Compound  Space group  System  Functional  Ionization energy [eV]
SbAsO4  P21/m  sheet, 1 layer  r²SCAN+rVV10  7.0